{"compound": "the reaction Mo(C6H6)2* + O* → Mo(cyclo[CCHCHCHCHCH])(C6H6)* + OH* on Mo(110)", "method": "r2SCAN+rVV10//rev-vdW-DF2", "remark": "this method puts whole depositions too far uphill", "reaction energy (each species adsorbed separately) [eV]": -2.69}
{"compound": "B-doped InGaZnO4 (R3m, 25% of Ga sites substituted, 3.1×10²¹ cm⁻³)", "system": "crystal with Ga and Zn in separate layers, periodic array of neutral dopants, at the undoped r2SCAN lattice, site symmetry 3m, no spin-orbit coupling", "method": "HSE06 on r2SCAN geometries", "remark": "not checked against measurements", "shift on doping of the lowest level into which the conduction band edge splits [eV]": -0.087, "spectral weight of the lowest level into which the conduction band edge splits [%]": 81, "shift on doping of the second-lowest level into which the conduction band edge splits [eV]": 2.517, "spectral weight of the second-lowest level into which the conduction band edge splits [%]": 7}
{"compound": "free-standing (100) slab of antipolar orthorhombic (Pbca) HfO2 with 6 cation layers", "system": "indexed in a 10.0 × 5.2 × 5.0 Å basis, double-sided H2O adsorption, 3 per side per 26 Å² cell", "method": "HSE06 on r2SCAN+rVV10 geometries", "remark": "not checked against measurements; some molecules are loosely bound and turn easily; sensitive to the arrangement of H", "magnitude of the difference between its faces' vacuum levels [eV]": 0.00, "change in ionisation energy from the bare film (from the bulk band edge, mean of both faces) [eV]": -0.02}
{"compound": "gas-phase protolysis Rh(CH2CHCH2)3 + HN(CH3)2 → Rh(CH2CHCH2)2(N(CH3)2) + CH3CHCH2", "method": "ωB97M-V//ωB97X-D3(BJ)", "remark": "this method missed its lab check on activation energies; the saddle lies below the separated products", "activation enthalpy at 298 K (from separated reactants, singlet path) [kJ/mol]": 78.3}
{"compound": "native copper oxide modeled as Cu2O(100) with 5.6 bridging OH nm⁻²", "system": "tricarbonyl(trimethylenemethane)ruthenium adsorbed on a full inhibitor layer of butanethiol (bound by BuSH + OH* → C4H9S* + H2O; 5.6 per nm²), less one molecule per cell,, A = 1.43 nm² per cell", "method": "transition-state theory on optB88-vdW//r2SCAN+rVV10", "remark": "not checked against measurements; with estimated vibrations", "log10 of the rate constant of molecular desorption in s⁻¹ (150 °C)": 10.0, "log10 of the rate constant of molecular desorption in s⁻¹ (250 °C)": 11.5, "log10 of the rate constant of molecular desorption in s⁻¹ (350 °C)": 12.4}
{"compound": "corundum (aluminium oxide)", "system": "aluminum vacancy, charge +1, spin 1, about C1 symmetry, nucleus: O with 4 Al at 1.86 to 2.07 Å, 2.28 Å from the atom with the most spin", "method": "HSE06", "remark": "the state is in doubt", "net p spin on the atom (in its PAW sphere) [electrons]": 0.131}
{"compound": "HfSi", "space_group": "Pnma", "system": "Hf on Si's site paired with one Si vacancy", "method": "RPBE + transition-state theory with r2SCAN vibrations", "remark": "the same calculation in r2SCAN missed its lab check on diffusion in compounds", "log10 of the defect's own diffusion coefficient in cm²/s at 300 °C (along a)": -28.7}
{"compound": "unimolecular gas-phase decomposition of Y(SiH3)3 to Y(SiH3)2 + SiH3", "method": "r2SCAN-D4//ωB97X-D3(BJ)", "remark": "not checked against measurements", "bond dissociation energy at 0 K [eV]": 2.28}
{"compound": "Gd-doped monoclinic HfO2 (P21/c) with Gd on 6.25% of cation sites and charge-compensating vacancies on 1.56% of O sites", "system": "coherent with the (111) plane of the polar phase at -2% biaxial strain, in its own most stable orientation, one SQS supercell (Hf30Gd2O63)", "method": "r2SCAN+rVV10", "remark": "the monoclinic phase is strongly distorted", "volume per cation site [Å³]": 34.36, "mean in-plane stress (positive if tensile) [GPa]": -2.1}
{"compound": "gaseous [InH2(vinyl)]2", "method": "PBE0-D3(BJ)", "shortest In-H distance (centre to ligand) [Å]": 1.709, "longest In-H distance (centre to ligand) [Å]": 1.968, "In-C distance (centre to ligand) [Å]": 2.130, "intrinsic atomic orbital charge on the central In [e]": 0.62, "Bader charge on the central In [e]": 1.17, "distance between the two central atoms [Å]": 2.951}
{"compound": "diffusion of the pair of substitutional As and a vacancy on Si sites in bulk diamond-cubic Si", "system": "defect charge state 0", "method": "HSE06", "remark": "not checked against measurements", "migration barrier [eV]": 1.17}
{"compound": "N,N'-diisopropylacetamidine adsorbed on α-cristobalite SiO2(101) with 4.9 single silanols per nm²", "system": "coverage 0.61 per nm², intact", "method": "r2SCAN+rVV10", "deformation energy of the surface [eV]": 0.35, "deformation energy of the adsorbate [eV]": 0.09, "interaction energy of the deformed adsorbate and surface [eV]": -1.67, "nonlocal dispersion term of the adsorption energy [eV]": -0.45}
{"compound": "bare Si0.5Ge0.5(100), with buckled dimers (p(2×2))", "system": "BCl3 adsorbed, 1.22 nm² cell, gas at 10 Pa", "method": "transition-state theory on HSE06-D3(BJ)//r2SCAN+rVV10", "remark": "not checked against measurements; one random arrangement of the alloy", "log10 of the equilibrium fractional coverage by the intact molecule, ignoring reactions (250 °C)": -6.6}
{"compound": "sinoite (disilicon dinitride oxide)", "system": "nitrogen-on-oxygen antisite, charge +1, spin 1, about Cs symmetry, nucleus: N with 3 Si at 1.69 to 1.74 Å, 2.73 Å from the atom with the most spin, mean of 2 alike", "method": "HSE06", "remark": "HSE06, which gave the structure, may spread the hole too far", "isotropic ¹⁴N hyperfine coupling a [MHz]": 3.75, "axial ¹⁴N hyperfine coupling b (A∥ = a + 2b) [MHz]": 2.46, "quadrupole coupling eQVzz/h of ¹⁴N [MHz]": -1.72, "field-gradient asymmetry η": 0.07, "net spin on the atom (in its Voronoi cell) [electrons]": 0.084, "net s spin on the atom (in its PAW sphere) [electrons]": 0.004}
{"compound": "a-InGaZnO4 obtained at a quenching rate of 270 K ps⁻¹", "system": "O atom (bonded to 2 In and 1 Ga; 3.83 Å from the defect) at an O vacancy (charge 0; the missing O was bonded to 2 In and 2 Zn; nearest metals In at 1.4 Å, Zn at 2.0 Å, Zn at 2.0 Å, Zn at 3.3 Å and Ga at 3.3 Å)", "method": "r2SCAN", "remark": "not checked against measurements; a learned potential made the glass; the structure isn't a minimum in HSE06; includes a lasting rearrangement of the glass; with the core hole its sign may differ", "initial-state O 1s binding-energy shift (relative to its element's mean in the defect-free film) [eV]": 0.38, "initial-state O 1s binding-energy shift (relative to the same atom without the defect) [eV]": -0.07}
{"compound": "m-zirconium oxide", "system": "sulfur atom occupying an oxygen lattice site, oxygen site having 3 zirconium neighbours, mean distance 2.09 Å, excess of spin-up over spin-down worth 0 μB at charge 0 and 1 μB at charge -1", "method": "DD-r2SCAN", "remark": "from an extrapolated curve; such barriers missed their lab check, and real ones can be far lower", "classical capture barrier from the configuration-coordinate curves (electron capture at charge 0) [eV]": 0.02, "Marcus capture barrier (electron capture at charge 0) [eV]": 0.03}
{"compound": "gaseous TiF3(thf)", "system": "name: trifluoro(tetrahydrofuran)titanium", "method": "ωB97M-V//ωB97X-D3(BJ)", "remark": "not checked against measurements; a ground state's spin is unsure", "adiabatic electron affinity (the anion is in loosely held pieces) [eV]": 0.30}
{"compound": "diffusion of the W vacancy along the (114)[1-10] symmetric tilt grain boundary in C11b WSi2", "method": "PBEsol", "remark": "not checked against measurements", "migration barrier (along [1-10]) [eV]": 3.32, "migration barrier (along [22-1]) [eV]": 3.32, "migration barrier in the easiest direction minus the bulk's [eV]": -2.70, "migration barrier in the easiest direction minus the bulk's, plus the segregation energy [eV]": -3.99}
{"compound": "wurtzite GaN", "space_group": "P63mc", "system": "As on N's site next to a vacancy of Ga, net spin 1 μB at charge 0 and 0 μB at charge -1", "method": "HSE06", "remark": "the same atoms are lower as another defect; it has rearranged away from the named sites; the carrier changes its orbital on the way; one vibration describes it poorly; one charge is never the lowest (negative U); from an extrapolated curve; such barriers missed their lab check, and real ones can be far lower", "classical capture barrier from the configuration-coordinate curves (electron capture at charge 0) [eV]": 1.17}
{"compound": "otherwise clean Ge(001)-2×1 with in-plane strain ε∥ = −1.5%", "system": "reaction Cl* + H* → HCl(g) (recombinative desorption) at neighbouring atoms of two dimers in one row (Ge-Cl and Ge-H), A = 2.48 nm² per surface cell", "method": "r2SCAN+rVV10", "remark": "not checked against measurements", "reaction energy (to the separated products) [eV]": 1.75, "reaction energy (to the adsorbed products, before desorption) [eV]": 1.34, "desorption energy of the gaseous product [eV]": 0.41}
{"compound": "Al-substituting Zn at the [001] symmetric tilt Σ5 (310) grain boundary in CsCl-type NiAl", "system": "one segregated atom for every 0.78 nm² of boundary", "method": "PBEsol", "remark": "not checked against measurements", "Rice-Wang change in the work of separation per solute atom (negative if embrittling) (solute left where the cleavage finds it) [eV]": 0.20}
{"compound": "CNC(CH2)NC* → CH2CNC* + CN* on Ru(0001)", "method": "r2SCAN+rVV10//rev-vdW-DF2", "remark": "the same calculation in rev-vdW-DF2 missed its lab check", "activation barrier from the adsorbed reactant [eV]": 1.14}
{"compound": "S substituting for Al at the Σ9 (221)[1-10] symmetric tilt grain boundary in CsCl-type RuAl", "system": "one solute atom per 0.80 nm²", "method": "r2SCAN", "remark": "not checked against measurements", "Rice-Wang change in the work of separation per solute atom (negative if embrittling) (solute at its most stable site on either fracture surface) [eV]": -1.52, "change in the work of separation per area (solute at its most stable site on either fracture surface) [J/m²]": -0.30, "free-surface segregation energy from a substitutional site in bulk RuAl (negative if bound) (solute at its most stable site on either fracture surface) [eV]": -2.32}
{"compound": "beta-trisilicon tetranitride", "space_group": "P63/m", "system": "indium atom occupying a silicon lattice site, under the most favourable growth conditions for the dopant, Δμ_In = 0 eV and Δμ_Si = -1.6 eV relative to the elemental phases", "method": "r2SCAN with HSE06 band edges + a polaron self-interaction correction", "remark": "not converged with the cell's size; not checked against measurements", "formation energy with Fermi level at valence band top (charge 0) [eV]": 4.23}